The Rh_Hf defect in monoclinic HfO2 (net spin moment: 0 μB for charge -3, 1 μB for charge -4, metastable defect configuration for charge -3) was studied in DFT (r2SCAN) (remark: a lower electronic state was found; one charge is never the lowest (negative U); the host also self-traps holes; such energies were too low in their lab check), where its vertical emission energy for radiative capture of a hole by the defect in charge state -4 equals 2.58 eV.

Ga on Si's site in beta-Si3N4 [P63/m] (net spin 1 μB at charge 0 and 0 μB at charge -1) was studied in DFT (r2SCAN) (remark: such energies were too low in their lab check), where its vertical emission energy for radiative electron capture at charge state 0 equals 4.22 eV and its vertical absorption energy for exciting a valence band electron to the defect at charge 0 equals 0.77 eV.

Within DFT (r2SCAN), the Mn_Ga defect in GaN (spin-polarized, total moment 2 μB at charge state +2 and 3 μB at charge state +1) (remark: such energies were too low in their lab check) is found to have a vertical emission energy for radiative electron capture at charge state +2 of 1.32 eV and a vertical absorption energy for exciting a valence band electron to the defect at charge +2 of 1.04 eV.

Within DFT (r2SCAN), B on C's site in 4H-SiC [P63mc] (on the quasi-cubic site of C, net spin 1 μB at charge 0 and 0 μB at charge -1) (remark: such energies were too low in their lab check) is found to have a vertical emission energy for radiative electron capture at charge state 0 of 1.94 eV, an optical ionization energy (vertical) for electron detrapping from charge -1 of 2.45 eV, a vertical emission energy for radiative capture of a hole by the defect in charge state -1 of 0.15 eV and a vertical absorption energy for exciting a valence band electron to the defect at charge 0 of 0.67 eV.

Within DD-r2SCAN, Sn_Si–V_Si in Si (spin-polarized, total moment 1 μB at charge state +1 and 2 μB at charge state 0) (remark: it has rearranged away from the named sites; the spin is unsure; such values missed their lab check) is found to have a vertical emission energy for radiative electron capture at charge state +1 of 0.93 eV, an optical ionization energy (vertical) for electron detrapping from charge 0 of 0.99 eV, a vertical emission energy for radiative capture of a hole by the defect in charge state 0 of 0.16 eV and a vertical absorption energy for exciting a valence band electron to the defect at charge +1 of 0.22 eV.

W on Hf's site in HfZrO4 [Pc] (net spin 1 μB at charge +1 and 2 μB at charge 0) was studied in DD-r2SCAN (remark: such values missed their lab check), where its vertical emission energy for radiative electron capture at charge state +1 equals 1.66 eV and its optical ionization energy (vertical) for electron detrapping from charge 0 equals 3.61 eV.

Within HISS, technetium at the gallium position in beta-Ga₂O₃ (on the Ga site with 4 O neighbours at a mean 1.84 Å, net spin 1 μB at charge +3 and 2 μB at charge +2, in a metastable form at charge +2) (remark: the host also self-traps holes; such values missed their lab check) is found to have a vertical emission energy for radiative capture of a hole by the defect in charge state +2 of 0.14 eV and a vertical absorption energy for exciting a valence band electron to the defect at charge +3 of 2.59 eV.

Within DFT (r2SCAN), Pt on Si's site in alpha-quartz SiO2 [P3221] (net spin 1 μB at charge -1 and 0 μB at charge -2, in a metastable form at charge -2) (remark: such energies were too low in their lab check) is found to have a vertical emission energy for radiative electron capture at charge state -1 of 0.83 eV, an optical ionization energy (vertical) for electron detrapping from charge -2 of 2.91 eV, a vertical emission energy for radiative capture of a hole by the defect in charge state -2 of 3.69 eV and a vertical absorption energy for exciting a valence band electron to the defect at charge -1 of 5.77 eV.

V_Ga–H_i in monoclinic InGaZnO4 [P2/m, monoclinic] (ordered cations, spin moment of 1 μB in the +1 charge state and 0 μB in the 0 charge state) was studied in DFT (r2SCAN) (remark: one charge is never the lowest (negative U); the spin is unsure; such energies were too low in their lab check), where its vertical emission energy for radiative electron capture at charge state +1 equals 0.16 eV and its vertical absorption energy for exciting a valence band electron to the defect at charge +1 equals 1.63 eV.

V_O–H_i in cubic In2O3 (net spin moment: 1 μB for charge +2, 0 μB for charge +1, metastable defect configuration for charge +1) was studied in DD-r2SCAN (remark: one charge is never the lowest (negative U); the pair isn't bound at some charges; the host also self-traps holes; such values missed their lab check), where its vertical emission energy for radiative capture of a hole by the defect in charge state +1 equals 2.31 eV.

Within hybrid DFT (HSE06), Au on In's site in zinc-blende InP [F-43m] (net spin 2 μB at charge 0 and 1 μB at charge -1) (remark: the spin is unsure; such energies were too low in their lab check) is found to have a vertical emission energy for radiative electron capture at charge state 0 of 0.74 eV, an optical ionization energy (vertical) for electron detrapping from charge -1 of 1.02 eV, a vertical emission energy for radiative capture of a hole by the defect in charge state -1 of 0.33 eV and a vertical absorption energy for exciting a valence band electron to the defect at charge 0 of 0.61 eV.

Within DD-r2SCAN, the Rh_Zr defect in m-ZrO2 (spin-polarized, total moment 1 μB at charge state 0 and 0 μB at charge state -1) (remark: such values missed their lab check) is found to have a vertical emission energy for radiative electron capture at charge state 0 of 2.99 eV and an optical ionization energy (vertical) for electron detrapping from charge -1 of 4.65 eV.

Within DD-r2SCAN, the Pd_Al defect in α-Al2O3 (spin-polarized, total moment 1 μB at charge state 0 and 2 μB at charge state -1) (remark: such values missed their lab check) is found to have a vertical emission energy for radiative electron capture at charge state 0 of 4.32 eV, an optical ionization energy (vertical) for electron detrapping from charge -1 of 7.40 eV, a vertical emission energy for radiative capture of a hole by the defect in charge state -1 of 2.75 eV and a vertical absorption energy for exciting a valence band electron to the defect at charge 0 of 5.82 eV.

Within DD-r2SCAN, the Sn_Al defect in AlN (spin-polarized, total moment 1 μB at charge state 0 and 0 μB at charge state -1) (remark: one charge is never the lowest (negative U); such values missed their lab check) is found to have a vertical emission energy for radiative electron capture at charge state 0 of 0.24 eV, an optical ionization energy (vertical) for electron detrapping from charge -1 of 3.06 eV, a vertical emission energy for radiative capture of a hole by the defect in charge state -1 of 3.59 eV and a vertical absorption energy for exciting a valence band electron to the defect at charge 0 of 6.40 eV.

Within hybrid DFT (HSE06), the N_Ge defect in Ge (spin-polarized, total moment 0 μB at charge state +1 and 1 μB at charge state 0) (remark: such energies were too low in their lab check) is found to have a vertical emission energy for radiative electron capture at charge state +1 of 0.45 eV, an optical ionization energy (vertical) for electron detrapping from charge 0 of 0.51 eV, a vertical emission energy for radiative capture of a hole by the defect in charge state 0 of 0.28 eV and a vertical absorption energy for exciting a valence band electron to the defect at charge +1 of 0.34 eV.

Within HISS, a vacancy of Hf in HfSiO4 [I41/amd] (net spin 2 μB at charge +2 and 1 μB at charge +1, in a metastable form at charge +1) (remark: such values missed their lab check) is found to have a vertical emission energy for radiative electron capture at charge state +2 of 5.18 eV and a vertical absorption energy for exciting a valence band electron to the defect at charge +2 of 3.02 eV.

Within HISS, the F_C defect in diamond (C) (spin-polarized, total moment 1 μB at charge state +2 and 0 μB at charge state +1) (remark: may be a broken-symmetry spin state; such values missed their lab check) is found to have a vertical emission energy for radiative electron capture at charge state +2 of 5.46 eV and a vertical absorption energy for exciting a valence band electron to the defect at charge +2 of 0.56 eV.